Task: estimate the hybrid DFT (HSE06) result for Hf-site Sn adjacent to the N interstitial in baddeleyite-type hafnium oxide (charge 0, spin 1/2, about C1 symmetry, nucleus: O with 1 N at 1.32 Å and 2 Hf at 2.15 to 2.48 Å, part of the defect, 1.32 Å from the atom with the most spin).
Answer: p-projected spin magnetization within the atom's PAW sphere 0.303 electrons